First-principles data

## dangling bond on a Ge atom back-bonded to three Ge atoms, with H added, near the interface between GeO$_2$ and Ge(001), 0.8 Å into the Ge from interface 1
r2SCAN results
remark: one site in one model; a lower structure may be missing; not checked against measurements
BE w.r.t. interstitial H at 6.3 Å into Ge (BE > 0 if bound, E$_F$ = E$_{VBM}$ of Ge): 1.95 eV
binding energy with respect to the hydrogen interstitial 6.3 Å deep in the germanium (positive when bound) for a Fermi level in the middle of the germanium band gap: 1.95 eV
binding energy E$_B$ in the n-type limit (E$_F$ at the Ge CBM, reference: H interstitial 6.3 Å into the Ge, positive means bound): 1.75 eV